Within PBE+SOC, Ag (Fm-3m) is found to have a DOS within ~0.2 eV of E_F of 0.268 states/eV per atom and an average band velocity magnitude at E_F of 14.23 10⁵ m/s.
Within BKS (force field), α-cristobalite SiO₂ (P4₁2₁2) is found to have an energy relative to the P3121 phase of 56.81 meV atom⁻¹.
ordered Sc₀.₅In₀.₅N (R3̄m) was studied in DFT (PBE), where its hole effective mass m_h* harmonically averaged over directions equals 0.414 m_e, its arithmetic mean of the Voigt and Reuss shear moduli equals 100.1 GPa, its Hill-averaged Young's modulus equals 253.1 GPa, its C11 equals 356.6 GPa and its C12 equals 103.7 GPa.
ordered Al₀.₇₅Ga₀.₂₅P (P4̄3m) was studied in DFT (PBEsol), where its V/N equals 20.4 Å³/atom.